Task: estimate the DFT-PBEsol result for monoclinic Cd1 Mg5 O6 (Cm).
Answer: mean distance from the Cd site to its 5 nearest neighbours 2.203 Å

Q: What does DFT (LDA) give for monoclinic ordered Sn0.25Ge0.25Si0.5O2 (Pm)?
A: The computed smallest direct gap is 2.364 eV.

Q: What does PET-OMAD-S (machine-learned potential) give for orthorhombic Hf1 In1 Zr1 (Ima2)?
A: The lowest optical phonon at the zone centre (negative if imaginary) is 55.34 cm⁻¹.

Task: estimate the DFT-PBEsol result for δ-AuSn (-3% biaxial strain parallel to (11-20)).
Answer: lowest optical phonon at the zone centre (negative if imaginary) 49.05 cm⁻¹